First-principles data

Within r²SCAN, As3Cs2Ir3RuSi in P1, triclinic is found to have a crystallographic density D_x of 8.17 g/cm^3, an energy of cohesion of 4.79 eV per atom and a DOS at E_F of 0.16 per eV per atom.